Calculated properties

ScAl7N8 (space group Cm), Gd on Sc's site, an ordered alloy by DD-RSH-CAM (remark: this charge state isn't settled) -> r_min(Gd–N), charge state q = +2 2.14 Å, magnitude of the Gd displacement from its lattice site for defect charge +2 0.15 Å